According to LDA, a freestanding sheet of GaTe (gallium monotelluride) (ε$_{biax}$ = +2.4% in plane) (remark: without LO-TO splitting) has a highest zone-center phonon frequency of 285 cm⁻¹.

At the PET-MAD-S 1.6 (machine-learned potential) level, VTaCN in R3m shows a volume of 10.0 Å³ per atom.

According to HSE06@PBE, In2Ag4Cl5Br in P3m1 (+2% biaxial strain in the (10-10) plane) has a calculated band gap of 2.80 eV.

At the GGA-PBEsol level, NbHf$_3$N$_4$ in C2/m ((010) in-plane biaxial strain of +2.4%) shows a lattice constant a of 10.70 Å, a lattice constant b of 3.104 Å, a lattice constant c of 5.649 Å, a density of 12.32 g/cm³, a mean distance to the nearest neighbour of 2.234 Å and a shortest distance from N to its first shell of neighbours of 2.221 Å.

According to MS2, PbFCl-type neodymium oxide chloride has a density of states within about 0.2 eV of the Fermi level of 1.327 states/eV per atom, a spin polarisation near the Fermi level of 100 % and a largest spin moment on one atom of 2.704 μB.

At the rSCAN level, SbFeO$_3$ in P4mm (remark: not the ground state) shows a net magnetic moment of 1.00 μB per atom.

According to PBE0@PBE, SnZr$_2$Hf$_2$S$_{10}$ in P$\bar{3}$m1 (+1.5% biaxial (0001) strain at constant perpendicular cell length) has a calculated band gap of 2.51 eV.

According to LDA, ordered Sn$_{0.375}$Ge$_{0.375}$Si$_{0.25}$ in P3m1 has a formation energy of 0.10 eV per atom.

At the EAM (force field) level, Ni$_3$Pd$_2$Fe in P4mm shows a shear modulus (Hill average) of 50.48 GPa, a Young's modulus (Hill average) of 136.3 GPa, an elastic constant C11 of 220.6 GPa, an elastic constant C12 of 91.52 GPa, an elastic constant C13 of 140.9 GPa and an elastic constant C33 of 178.8 GPa.

According to GGA-PBEsol, Mg2ZrTiO6 in I4/m (remark: doubtful) has a hole mass (harmonic mean over directions) of 0.724 m_e.

At the PET-OMat-S+D3(BJ) (machine-learned potential) level, PbMgCl$_2$Br$_2$ in Cm shows a lowest optical phonon at the zone centre (negative if imaginary) of 48.16 cm⁻¹.

At the r²SCAN level, VNiOF$_5$ in P3$_2$ shows a net magnetic moment of 0.08 μB per atom.

At the GGA-PBE level, NaCuSe in P4/nmm (+1.6% biaxial strain in the (110) plane) shows a lowest optical phonon at the zone centre (negative if imaginary) of 40.67 cm⁻¹.

At the GFN1-xTB (tight binding) level, Al$_2$GaAs$_2$P in Cm (ε_[100] = +2.4%, uniaxial) shows a volume of 22.4 Å³ per atom.

According to LDA+U, CrInF$_4$ in P$\bar{4}$3m (lattice parameters set to InTiF$_4$ values) has a net magnetic moment of 0.50 μB per atom.

According to PET-OMat-S (machine-learned potential), RuFeTe2Se2 in P2/m, No. 10 has a bulk modulus of 113 GPa.